Calculated properties

When AlH2(Me-amd) on Al/Co-terminated CoAl(110) (Me-amd: N,N'-dimethylacetamidinate) is calculated with rev-vdW-DF2, the shortest bond from adsorbate Al to surface Co is 2.37 Å, the shortest bond from adsorbate Al to surface Al is 2.84 Å, the shortest bond from adsorbate H to surface Co is 1.54 Å, the Al-N bond length within the adsorbate is 1.93 Å, the longest C-N bond length within the adsorbate is 1.45 Å and the Al-C bond length within the adsorbate is 2.35 Å.